Simulation summary

formula & case & theory & remark & closest approach of the molecule's C to any surface Si atom [Å] & net Bader charge on the adsorbed molecule [e] \\
\hline
SiOCH model surface of methylated a-SiO2 (2.8 Si-CH3/nm², 1.4 OH/nm²) & 1,3-diisopropylimidazol-2-ylidene adsorbed, 1.45 nm² surface unit cell & r2SCAN+rVV10 & one patch of a glass that a learned potential made; the slab may have a lower form & 1.98 & 0.09 \\